First-principles data

[PBEsol (partly with r²SCAN force constants) + T-matrix and Boltzmann transport] β-Ga2O3, substitutional copper on the gallium site, octahedral Ga site, neutral, 2 unpaired electrons, averaged over directions (remark: the same calculation in r2SCAN missed its lab check; leaves out scattering by the defect's spin or reorientation): lattice thermal conductivity at 300 K (1e17 defects/cm³) = 17.0 W/(m K), lattice thermal conductivity at 300 K (1e18 defects/cm³) = 17.0 W/(m K), lattice thermal conductivity at 300 K (1e19 defects/cm³) = 16.9 W/(m K), lattice thermal conductivity at 300 K (1e20 defects/cm³) = 16.5 W/(m K), lattice thermal conductivity at 300 K (1e21 defects/cm³) = 13.9 W/(m K)
[PBEsol + defect scattering theory] Ni2Al3 in P-3m1, Cu on Ni's site (remark: not checked against measurements): residual resistivity in the dilute limit (averaged over directions) = 1.06 μΩ cm per at.%
[rev-vdW-DF2] Al(N(CH3)2)(CH3)/Al3Ta(110) (Al-terminated): shortest bond from adsorbate Al to surface Ta = 2.72 Å, shortest bond from adsorbate Al to surface Al = 2.81 Å, shortest bond from adsorbate N to surface Al = 2.01 Å, Al-C bond length within the adsorbate = 1.98 Å, Al-N bond length within the adsorbate = 1.99 Å, C-N bond length within the adsorbate = 1.48 Å
[r²SCAN on HSE06 geometries] 4H-SiC, silicon-site vacancy, 4H polytype, charge -3, spin 1/2, on the quasi-cubic site of Si, about Cs symmetry, nucleus: C with 4 Si at 1.88 to 1.90 Å, 2.99 Å from the atom with the most spin, mean of 2 alike: net spin on the atom (in its Voronoi cell) = 0.009 electrons
[DFT-LDA] wurtzite AlN with Zn on 8.33% of the cation sites and O on 8.33% of the anion sites, stress-free, one quasi-random Al44Zn4N44O4 cell (remark: the same calculation in r2SCAN+rVV10 missed its lab check): optical permittivity perpendicular to c = 4.45, optical permittivity along c = 4.66
[HSE] LaIr3B2 in P6/mmm, r2SCAN structure: product ρλ of resistivity and mean free path (constant mean free path, along a) = 27.0 ×10⁻¹⁶ Ω m², product ρλ of resistivity and mean free path (constant mean free path, along c) = 16.6 ×10⁻¹⁶ Ω m², product ρλ of resistivity and mean free path (constant mean free path, from the conductivity's mean over directions) = 22.3 ×10⁻¹⁶ Ω m²
[optB88-vdW//rev-vdW-DF2] CO adsorbed on Ru(10-15) precovered with 8.9 CO per nm², 1.35 nm² cell (remark: the same calculation in rev-vdW-DF2 missed its lab check on clean surfaces; the layer rearranges into a higher form than its reference, and a lower one may exist; the search may have missed a lower arrangement of the layer): adsorption energy (negative if bound) = -1.50 eV, change in adsorption energy from the clean surface (positive if weaker) = 0.53 eV
[r²SCAN+rVV10] As substituting for Si at the coincidence interface of Si-terminated CoSi2(111) with two sheets of graphene, 1 solute per 1.10 nm², 3:7 surface-cell coincidence, twist 10.9°, graphene strain 0.1% and 0.1% (remark: not checked against measurements; an idealized interface, with no sites tried inside the graphene): free-surface segregation energy from a substitutional site in bulk CoSi2 (negative if bound) (solute on the CoSi2 fracture surface) = -1.40 eV
[r²SCAN-D4//ωB97X-D3(BJ)] gaseous SnCl3(NHtBu), name: (tert-butylamido)trichlorotin (remark: not checked against measurements; the ion is at best metastable): adiabatic ionization energy = 8.39 eV
[RPBE on r²SCAN+rVV10 geometries] one Zn atom on suspended single-layer 1H-MoS2 containing one Mo vacancy (remark: the same calculation in r2SCAN+rVV10 missed its lab check): binding energy (at its deepest site, against the free atom, positive if bound) = 2.27 eV, energy relative to an adatom on the pristine sheet (at its deepest site) = -2.42 eV
[r²SCAN] a Si dangling bond (backed by two Si and one O) near the interface of SiO2 on Si(001), 1.2 Å into the Si from interface 1, total charge +1, reaction: Si-H → bare Si + H in a nearby bond (remark: one path at one site in one model; only H's modes are counted; the same calculation in HSE06 missed its lab check): zero-point correction to the forward barrier (with hydrogen) = -0.072 eV, zero-point correction to the forward barrier (with deuterium) = -0.051 eV, zero-point correction to the reverse barrier (with hydrogen) = -0.054 eV, zero-point correction to the reverse barrier (with deuterium) = -0.038 eV, zero-point correction to the reaction energy (with hydrogen) = -0.019 eV, zero-point correction to the reaction energy (with deuterium) = -0.013 eV
[RPBE ΔSCF on r²SCAN+rVV10 geometries] clean Ir(111) surface, C atom (bonded to H and 2 C, and to Ir of the surface; one of 2 alike) of intact adsorbed MgCp2, 0.98 nm⁻² coverage (remark: its lab check passed, but had no case like this; partly dissociated, with a bond stretched by over 18%): core-level C 1s binding energy (from the Fermi level, calibrated to one measured line) = 284.00 eV